- copper chromium disulfide (R3m): PET-OMat-S (machine-learned potential) formation energy per atom -0.5 eV/atom
- calcium pernitride (I4/mmm): PBE+D4 (remark: doubtful: it includes the strain energy of another functional's geometry) formation energy per atom -0.6 eV/atom
- GaInTeSe (P2/m): TPSS (remark: doubtful: it includes the strain energy of another functional's geometry) formation energy per atom -0.3 eV/atom
- GaAl$_7$Te$_2$Se$_2$S$_4$, freestanding sheet: r2SCAN formation energy per atom -0.8 eV/atom
- Zr$_3$CN$_2$ (Immm): PBE formation energy per atom -1.5 eV/atom
- In$_2$Zn$_2$MgO$_6$ (R3m): BLYP+D3 formation energy per atom -2.0 eV/atom
- SnPdAuAg (Pmn2$_1$): PET-OMat-S (machine-learned potential) formation energy per atom -0.2 eV/atom
- CsPbBr2Cl (P4/mmm): PET-OMat-S+D3(BJ) (machine-learned potential) formation energy per atom -1.6 eV/atom